First-principles data

TaCo5 (Cmmm)
functional: r²SCAN
K_0: 228 GPa